Relaxed structures from a DFT study of an In vacancy near the interface of Al2O3 on In-terminated InP(001)

They can include metastable forms and reference structures, such as a clean host or a free molecule. Learned potentials proposed many of the starting structures, and made any amorphous part.

A periodic cell (Al116H4In111O196P96, charge -2, net moment 1 μB), relaxed in HSE06:
523
Lattice="11.8136 11.8136 0 -11.8136 11.8136 0 0.3338 0.4991 31.6408" pbc="T T T"
In -5.384 5.722 0.023
In -5.39 17.533 0.023
O -3.943 10.817 0.107
O 7.869 10.818 0.109
In -11.306 11.944 0.089
In 0.503 11.942 0.094
In -2.837 3.072 0.165
In -0.337 6.331 0.184
In -2.84 14.885 0.172
In -0.336 18.143 0.183
In 2.744 3.331 0.253
In 2.744 15.141 0.253
In -5.735 11.848 0.447
In 6.072 11.841 0.445
In -2.899 9.227 0.927
In 8.916 9.226 0.924
In -8.881 9.099 0.99
In 2.93 9.098 0.992
P 4.512 4.755 1.572
P 4.515 16.566 1.573
P -1.529 4.66 1.706
P -4.399 13.591 1.72
P 7.415 13.587 1.713
P -1.529 16.478 1.704
P 1.539 1.715 1.829
P -4.506 7.487 1.788
P 7.314 7.483 1.785
P 1.532 13.533 1.831
P 1.359 19.241 1.85
P 1.351 7.433 1.858
P -1.184 10.776 1.877
P 10.635 10.769 1.877
P -7.271 10.639 2.043
P 4.541 10.638 2.052
In 0.008 3.205 3.2
In 3.054 6.083 3.234
In -2.847 12.123 3.246
In 8.967 12.121 3.224
In -0.006 15.018 3.208
In -5.92 15.089 3.176
In 5.896 15.084 3.164
In 3.057 17.896 3.238
In -2.971 6.097 3.273
In 0.036 9.125 3.345
In -2.972 17.902 3.283
In 0.047 20.926 3.342
In -5.84 9.011 3.392
In 5.97 8.989 3.381
In 2.963 12.15 3.4
In -8.834 12.152 3.404
P 1.536 4.633 4.699
P -1.466 7.593 4.733
P -4.343 10.599 4.707
P 7.496 10.572 4.696
P 1.538 16.445 4.695
P -1.451 19.395 4.73
P -1.445 1.779 4.758
P -4.438 4.645 4.752
P -7.394 7.592 4.79
P 4.411 7.594 4.794
P -10.257 10.563 4.804
P 1.532 10.582 4.82
P -7.275 13.591 4.758
P -1.476 13.632 4.766
P 4.527 13.598 4.756
P -4.43 16.452 4.755
In 0.038 0.258 6.209
In -2.932 3.21 6.24
In 3.016 3.201 6.225
In 0.065 6.138 6.184
In 5.935 6.116 6.237
In -2.947 9.093 6.213
In 8.921 9.084 6.216
In 5.99 12.043 6.183
In 0.015 12.142 6.212
In 2.989 15.011 6.24
In 0.053 17.921 6.202
In -5.872 6.141 6.25
In -8.79 9.117 6.301
In 2.989 9.107 6.287
In -5.751 12.144 6.279
In -3.029 14.957 6.329
P -1.353 10.499 7.612
P 1.536 1.71 7.687
P 4.49 4.64 7.722
P -1.42 4.678 7.683
P -4.412 7.638 7.705
P 1.507 7.608 7.715
P 7.429 7.618 7.683
P -7.274 10.59 7.693
P 4.506 10.591 7.694
P 10.39 10.572 7.683
P 7.432 13.516 7.705
P 1.512 13.558 7.714
P -1.423 16.459 7.681
P 4.465 16.479 7.71
P 1.514 19.419 7.692
P -4.193 13.338 7.852
In -2.89 6.178 9.147
In -5.755 14.898 9.077
In -2.891 17.936 9.148
In 0.057 3.188 9.155
In 3.014 6.122 9.165
In 0.034 9.091 9.222
In 5.96 9.088 9.167
In -8.77 12.048 9.157
In 2.982 12.048 9.156
In 8.92 12.038 9.17
In 5.949 15.005 9.174
In 2.994 17.958 9.182
In 0.044 20.9 9.165
In -5.785 9.186 9.267
In -0.046 14.94 9.259
P -4.172 10.7 10.452
P -1.567 13.339 10.462
P -1.411 1.702 10.642
P -4.37 4.688 10.621
P 1.515 4.676 10.642
P -7.313 7.606 10.628
P 4.496 7.591 10.643
P -10.294 10.578 10.622
P 7.44 10.561 10.645
P -7.295 13.521 10.623
P 4.462 13.533 10.637
P -4.358 16.452 10.61
P 1.498 16.493 10.629
P -1.421 19.417 10.644
P -1.444 7.618 10.681
P 1.499 10.6 10.656
In 2.962 9.065 12.049
In -3.002 9.16 12.048
In -5.716 11.991 11.975
In -2.799 14.924 11.981
In -2.885 3.216 12.078
In 3.023 3.18 12.056
In 0.043 6.144 12.138
In 6.01 6.106 12.101
In -5.831 6.16 12.133
In 8.91 9.063 12.108
In 11.871 12.033 12.137
In -0.049 12.138 12.07
In 5.972 12.074 12.088
In 2.967 15.025 12.088
In 0.048 17.942 12.148
In 2.985 20.874 12.058
P -7.318 10.556 13.432
P 4.462 10.539 13.47
P -4.342 13.565 13.512
P 1.517 1.769 13.572
P -1.416 4.64 13.621
P 4.491 4.641 13.563
P -4.312 7.588 13.63
P 1.519 7.634 13.617
P 7.49 7.57 13.628
P 10.352 10.547 13.601
P -1.469 10.551 13.575
P 1.494 13.578 13.577
P 7.457 13.573 13.553
P -1.43 16.435 13.595
P 4.485 16.461 13.571
P 1.519 19.451 13.617
In -5.836 9.163 14.933
In 5.981 9.151 14.943
In -8.754 12.044 14.876
In 3.017 12.053 14.894
In 3.007 6.101 15.016
In -2.908 12.095 15.009
In 8.907 12.093 15.04
In -5.845 14.959 15.014
In 3.002 17.923 15.028
In 0.035 3.184 15.14
In -2.865 6.079 15.145
In -0.064 9.052 15.071
In 0.023 15.007 15.131
In 5.939 14.985 15.054
In -2.853 17.866 15.136
In -0.04 20.845 15.1
P 4.6 7.572 16.426
P 1.399 10.736 16.37
P -4.547 10.764 16.446
P -7.167 13.283 16.433
P 4.638 13.274 16.441
P 4.602 19.395 16.426
P 1.416 22.559 16.359
P 7.268 10.756 16.451
P 1.563 4.687 16.575
P -1.426 13.461 16.615
P 10.396 13.459 16.623
P -4.391 16.38 16.612
P 7.425 16.384 16.624
P 1.561 16.499 16.577
P -1.321 7.453 16.712
P -1.323 19.256 16.714
In 2.945 9.096 17.423
In 2.952 20.917 17.428
In -3.02 9.107 17.507
In 8.799 9.098 17.512
In -8.771 14.735 17.636
In 3.036 14.734 17.642
In -5.507 6.424 17.946
In 6.314 6.416 17.944
In 0.309 0.444 18.145
In 0.291 12.268 18.142
In -2.995 14.779 18.128
In 8.817 14.778 18.134
In 0.449 6.153 18.425
O 1.486 7.926 18.365
In -5.776 12.146 18.429
In 6.032 12.149 18.439
In 0.47 17.963 18.431
O 1.486 19.747 18.362
O -4.526 8.089 18.588
O 7.284 8.09 18.585
O 1.494 2.026 18.769
O 1.492 13.837 18.775
O -4.066 13.204 19.139
O 7.749 13.202 19.14
O -7.408 15.109 19.157
O 4.404 15.109 19.159
H -2.23 4.005 19.282
O -9.129 10.113 19.301
O 2.69 10.105 19.299
O -3.195 10.204 19.343
O 8.62 10.203 19.341
H -2.245 15.822 19.285
O 3.347 5.964 19.676
Al 1.311 8.979 19.743
O 3.339 17.776 19.679
Al 1.31 20.794 19.744
O -6.187 10.227 19.811
O 5.63 10.234 19.809
O -7.498 12.469 19.755
O 4.31 12.47 19.759
O 0.658 4.585 19.893
Al -4.686 9.272 19.904
Al 7.127 9.272 19.903
O 0.659 16.397 19.9
Al 4.564 4.799 19.998
O -0.386 9.339 20.014
Al 4.56 16.612 20
O -5.776 17.617 19.953
O 6.032 17.619 19.953
O -0.388 21.153 20.013
O -0.317 11.784 20.064
O 11.499 11.784 20.063
Al 1.093 2.911 20.226
Al 1.092 14.722 20.231
Al -1.732 10.632 20.312
Al 10.083 10.633 20.312
Al -7.843 10.82 20.315
Al 3.968 10.818 20.314
O -0.127 6.93 20.621
O -0.121 18.745 20.623
Al -7.464 14.024 20.736
Al 4.347 14.024 20.74
Al -3.885 13.219 20.947
Al 7.93 13.219 20.949
O -0.426 2.451 21.011
O -0.428 14.264 21.014
Al 3.044 6.778 21.145
O 2.237 8.303 21.104
O -5.595 13.979 21.125
O 6.218 13.978 21.124
Al 3.042 18.592 21.148
O 2.24 20.119 21.103
O 2.56 2.914 21.225
O 2.56 14.727 21.229
O -2.32 12.246 21.327
O 9.495 12.245 21.325
Al 0.394 5.48 21.38
O -4.687 8.207 21.374
O 7.126 8.208 21.373
Al 0.394 17.293 21.385
Al -5.654 6.692 21.523
Al 6.161 6.691 21.522
Al -0.871 8.322 21.498
Al -0.871 20.136 21.499
O -2.275 9.521 21.595
O -7.099 15.809 21.587
O 4.715 15.808 21.588
O -2.275 21.335 21.595
O -3.314 14.855 21.697
O 8.501 14.855 21.694
Al -0.47 12.583 21.769
Al 11.345 12.585 21.769
O -8.662 10.632 21.982
O 3.15 10.631 21.981
Al -1.588 3.235 22.133
O 2.059 5.623 22.129
O 4.501 6.884 22.134
O -4.541 11.951 22.14
O 7.274 11.95 22.141
Al -1.589 15.048 22.135
Al -5.153 15.469 22.121
Al 6.658 15.469 22.12
O 2.058 17.437 22.134
O 4.5 18.696 22.136
O -7.572 12.968 22.34
O 4.242 12.966 22.343
O -0.935 4.871 22.396
O -0.937 16.685 22.398
O -10.611 12.699 22.545
O 1.202 12.699 22.545
O -4.935 17.236 22.545
O 6.879 17.235 22.544
Al 3.022 4.056 22.585
O -1.985 7.371 22.635
Al 2.128 9.238 22.621
Al 3.02 15.869 22.589
O -1.985 19.185 22.634
Al 2.129 21.053 22.622
Al -3.378 8.549 22.67
O 0.311 9.03 22.687
Al -3.377 20.364 22.669
O 0.312 20.845 22.686
Al -5.896 12.873 22.806
Al 5.918 12.872 22.806
Al -2.894 11.507 23
Al 8.921 11.506 23
Al -8.994 12.12 22.989
Al 2.818 12.118 22.991
O -0.997 11.444 23.187
O 10.817 11.445 23.186
O -0.884 2.299 23.463
O -0.885 14.113 23.465
Al -1.615 6.003 23.646
O -5.353 14.472 23.569
O 6.462 14.471 23.567
Al -1.617 17.818 23.648
O 1.571 3.702 23.766
O 2.854 8.085 23.781
O -3.309 9.966 23.844
O 8.505 9.967 23.844
O 1.569 15.516 23.768
O 2.853 19.899 23.782
Al 0.978 2.02 23.949
O 4.101 4.733 23.87
O 4.101 16.546 23.871
Al 3.78 6.545 23.968
O -4.248 7.694 24.02
O 7.567 7.695 24.02
Al -0.078 10.206 23.971
Al 0.976 13.833 23.95
Al 3.779 18.358 23.969
Al -0.077 22.02 23.971
Al -4.635 6.003 24.241
O 1.751 10.312 24.229
O -3.029 12.905 24.159
O 8.785 12.905 24.158
Al -4.638 17.819 24.242
O 1.751 22.125 24.23
O -2.936 5.185 24.45
O -9.069 13.02 24.541
O 2.743 13.019 24.542
O -2.937 17.001 24.452
O -0.147 6.338 24.601
O -5.709 12.235 24.584
O 6.106 12.234 24.584
O -0.148 18.152 24.601
Al -4.532 13.535 24.791
Al 7.283 13.535 24.79
Al 1.135 5.085 24.864
O 5.27 6.835 24.862
Al 1.134 16.898 24.866
O 5.268 18.646 24.864
Al -1.583 13.458 25.115
Al 10.232 13.458 25.114
Al 2.361 8.952 25.242
Al 2.361 20.766 25.243
Al -3.679 8.952 25.282
Al 8.136 8.952 25.282
O 0.203 1.418 25.416
O 2.567 5.938 25.382
O -0.854 9.561 25.412
O 0.203 13.231 25.417
Al -6.833 16.366 25.391
Al 4.982 16.368 25.392
O -5.091 16.569 25.415
O 6.724 16.569 25.415
O 2.566 17.751 25.383
O -0.854 21.375 25.412
O -5.492 9.566 25.588
O 6.322 9.567 25.588
O -2.408 7.587 25.757
O -2.408 19.401 25.758
Al -3.359 4.13 25.909
Al -0.493 7.756 25.873
Al -3.36 15.944 25.91
Al -0.493 19.569 25.874
O -1.658 3.324 25.993
O -1.659 15.138 25.995
Al -6.442 8.16 26.053
Al 5.372 8.161 26.052
Al -5.77 11.245 26.063
Al 6.044 11.245 26.063
Al -8.167 13.205 26.061
Al 3.646 13.206 26.062
O -7.257 14.777 26.132
O 4.557 14.778 26.132
O -4.036 14.305 26.232
O 7.778 14.305 26.231
O 1.206 8.306 26.375
O 3.691 8.742 26.358
O 1.205 20.119 26.376
O 3.69 20.556 26.358
O 0.996 4.279 26.452
O -2.125 12.283 26.504
O 9.689 12.283 26.504
O 0.995 16.092 26.454
O -7.279 11.821 26.744
O 4.535 11.821 26.744
O -3.258 9.726 26.883
O 8.556 9.727 26.883
Al -1.58 10.521 26.883
Al 10.234 10.521 26.882
Al 0.713 0.977 27.001
O 4.458 5.324 27.011
Al 0.712 12.79 27.002
O 4.458 17.137 27.012
Al 2.576 5.085 27.141
Al 2.576 16.898 27.142
O -0.756 6.54 27.21
Al -2.52 6.649 27.242
O -5.289 7.455 27.25
O 6.524 7.457 27.249
O 0.214 11.176 27.245
O -0.756 18.352 27.209
Al -2.52 18.462 27.242
O 0.214 22.99 27.245
Al -0.439 3.594 27.251
O -9.461 13.249 27.308
O 2.353 13.248 27.309
Al -0.44 15.407 27.253
O -3.212 5.058 27.445
O -4.914 12.089 27.415
O 6.9 12.089 27.416
O -3.214 16.872 27.446
Al -3.429 13.111 27.6
Al 8.385 13.111 27.599
Al 2.564 8.085 27.745
Al 2.563 19.898 27.745
Al -7.044 15.459 27.892
Al 4.77 15.458 27.892
O -0.309 1.997 28.049
O 1.893 6.426 28.108
O -0.309 13.81 28.05
O 1.893 18.239 28.108
Al -4.181 8.87 28.245
Al 7.632 8.871 28.245
Al 5.518 6.329 28.269
Al 5.518 18.142 28.27
O 3.032 3.793 28.362
O -1.028 9.433 28.419
O 3.033 15.606 28.363
O -1.028 21.248 28.418
O 4.122 7.548 28.538
Al -6.456 12.176 28.541
Al 5.357 12.175 28.54
O 4.122 19.36 28.537
Al 0.242 6.138 28.571
O -5.749 9.682 28.626
O 6.064 9.684 28.627
O -6.964 13.892 28.627
O 4.85 13.891 28.628
O -5.698 16.445 28.643
O 6.117 16.444 28.642
Al 0.242 17.951 28.57
O -3 7.485 28.66
O -3.307 14.506 28.747
O 8.509 14.506 28.747
O -3 19.299 28.659
O -0.162 4.433 28.826
O 1.973 9.529 28.848
Al 0.382 10.373 28.778
O -0.162 16.246 28.828
O 1.973 21.343 28.847
Al 0.382 22.187 28.777
Al -8.782 13.739 28.941
Al 3.031 13.739 28.942
Al -3.972 16.08 28.921
Al 7.843 16.08 28.919
O -2.627 12.153 29.056
O 9.187 12.153 29.057
O -8.151 11.947 29.331
O 3.663 11.946 29.331
Al -1.165 13.041 29.433
Al 10.648 13.042 29.43
Al -6.667 8.553 29.565
Al 5.146 8.554 29.566
Al -1.831 8.414 29.675
O -3.358 9.56 29.738
O 8.456 9.561 29.739
Al -1.829 20.228 29.673
O -0.361 7.118 29.822
O -0.362 18.932 29.82
O -5.737 7.086 29.942
O 6.078 7.088 29.941
O -0.04 11.711 29.911
O -0.04 23.527 29.91
Al -8.812 10.505 29.963
Al 3.001 10.505 29.964
Al -3.797 11.219 29.993
Al 8.017 11.219 29.994
O -5.393 12.039 30.03
O 6.42 12.038 30.03
O 1.704 2.146 30.137
O 1.704 13.958 30.139
Al 0.55 3.497 30.188
Al 0.549 15.309 30.189
O -3.728 4.834 30.63
O -3.73 16.648 30.632
O -0.935 2.503 30.726
O -7.67 9.371 30.705
O 4.144 9.371 30.708
O -0.936 14.315 30.728
H 4.235 14.85 30.856
H -7.581 14.854 30.854
O 1.268 4.736 31.206
O 1.27 16.548 31.206
O -1.469 8.46 31.425
O -9.714 10.84 31.424
O 2.102 10.842 31.426
O -1.466 20.276 31.423
